When CrMoF6 in R-3, No. 148 is calculated with r2SCAN+U, the shear modulus is 31 GPa and the Young's modulus is 70 GPa.

Experimentally, ZnF2 (P42/mnm) has a band gap of 7.0 eV. When alpha-PbO2-type ZnF2 is calculated with DFT-HSE06, the calculated least direct gap is 6.30 eV.